First-principles data

Eu2SiS4 (P21/m) was studied in DFT-HSE06, where its computed largest eigenvalue gap in the neighborhood of the Fermi level equals 2.149 eV, its computed ε(lowest unoccupied) − ε(highest occupied) equals 2.149 eV and its max. atomic spin moment ms equals 6.956 μ_B.

Within DFT-HSE06, Nb substituting for Ni in Ba3NiO4 (R-3c) (1 in 4) (remark: doubtful) is found to have a computed largest eigenvalue gap in the neighborhood of the Fermi level of 0.949 eV.

Within HSE06+D3(BJ), Zn2Cl3Br (Pmm2) is found to have a computed largest eigenvalue gap in the neighborhood of the Fermi level of 4.404 eV and a computed ε(lowest unoccupied) − ε(highest occupied) of 4.404 eV.

Substitutional Ti on the Sc site (site 2 of 2) in rhombohedral Sc2Ga2AlN5 (R3m, rhombohedral) (1/8 substitution) was studied in DFT-HSE06, where its computed largest eigenvalue gap in the neighborhood of the Fermi level equals 2.089 eV and its computed ε(lowest unoccupied) − ε(highest occupied) equals 0.000 eV.

Within DFT-HSE06, substitutional Cd on the Sn site in orthorhombic calcium orthostannate (Pbam, orthorhombic) (1/4 substitution) is found to have a computed largest eigenvalue gap in the neighborhood of the Fermi level of 2.551 eV, a computed ε(lowest unoccupied) − ε(highest occupied) of 0.602 eV, a net spin magnetization integrated over the cell of 2 μ_B and a max. atomic spin moment ms of 0.316 μ_B. In the lab, undoped Ca2SnO4 (Pbam) shows a band gap of 5.05 eV.

monoclinic Ga4Al19InP12Sb12 (Cm, monoclinic) was studied in DFT-HSE06, where its computed largest eigenvalue gap in the neighborhood of the Fermi level equals 1.081 eV and its computed ε(lowest unoccupied) − ε(highest occupied) equals 1.081 eV.

Substitutional Te on the Ge site in stannite-type Cu2HgGeS4 (1/4 substitution) was studied in DFT-HSE06, where its computed largest eigenvalue gap in the neighborhood of the Fermi level equals 1.022 eV and its computed ε(lowest unoccupied) − ε(highest occupied) equals 1.022 eV. Experimentally, undoped Cu2HgGeS4 (high-temperature orthorhombic, Pmn21) has a band gap of 1.6 eV.

Cd3ZnS3Se (Amm2) was studied in DFT-HSE06, where its computed largest eigenvalue gap in the neighborhood of the Fermi level equals 1.809 eV and its computed ε(lowest unoccupied) − ε(highest occupied) equals 1.809 eV.

F substituting for N in Cu3N (Pm-3m) (1 in 8) was studied in HSEsol, where its computed largest eigenvalue gap in the neighborhood of the Fermi level equals 0.965 eV and its computed ε(lowest unoccupied) − ε(highest occupied) equals 0.965 eV. Experiment gives undoped Cu3N (Pm-3m) a band gap of 1.75 eV.

Within HSE06+D3(BJ), a neutral I-on-Cl antisite defect in triclinic NbSe2ICl (P-1, triclinic) (30 atoms/cell) is found to have a computed largest eigenvalue gap in the neighborhood of the Fermi level of 1.760 eV and a computed ε(lowest unoccupied) − ε(highest occupied) of 1.760 eV.

monoclinic CuAlSeTe (Cc, monoclinic) was studied in DD-RSH-CAM+SOC, where its computed largest eigenvalue gap in the neighborhood of the Fermi level equals 2.480 eV and its computed ε(lowest unoccupied) − ε(highest occupied) equals 2.480 eV.

A neutral Mn-on-Ge antisite defect in monoclinic CaMnGe2O7 (C2, monoclinic) (33 atoms/cell) was studied in DD-PBE0, where its computed largest eigenvalue gap in the neighborhood of the Fermi level equals 2.334 eV, its computed ε(lowest unoccupied) − ε(highest occupied) equals 2.334 eV, its net spin magnetization integrated over the cell equals 12 μ_B and its max. atomic spin moment ms equals 2.765 μ_B.